Calculated properties

compound & symmetry & theory & mean electron mass [electron masses] \\
\hline
tetragonal YAgF$_4$ & I4$_1$/amd & r2SCAN meta-GGA & 0.57 \\
C4H6N4O8 & P-1 & r²SCAN+rVV10 & 13.00 \\
orthorhombic HfO$_2$ (hafnium oxide) & Pca2$_1$ & r2SCAN meta-GGA & 2.20 \\
orthorhombic Cs$_2$FeSnBr$_6$ & Immm & r²SCAN+U+rVV10 & 1.20 \\
monoclinic SrLaCrSnO$_6$ & Pc & r²SCAN+U & 0.96 \\
monoclinic HfTaO$_3$N & P2$_1$ & r2SCAN meta-GGA & 1.70 \\
triclinic CrV$_2$Cl$_6$ & P$\bar{1}$ & r²SCAN+U+rVV10 & 16.00 \\
monoclinic MgPtF$_6$ & C2/m & r²SCAN+rVV10 & 3.40 \\